Calculated properties

Task: estimate the r²SCAN+rVV10 result for an F atom (bonded to Hf of the surface) of reacted SiF4 (split into F3Si (on Hf and O) and F (on Hf)) on fluorinated m-HfO₂(001) with 7.6 bridging F/nm² (at a coverage of 0.95/nm²) (remark: one of several forms of this termination; the surface is metastable, as it has a lower form; other products may be lower).
Answer: bond length between adsorbate F and surface Hf 1.91 angstrom and perpendicular height above the outermost heavy atom of the adsorbate-free substrate 0.8 angstrom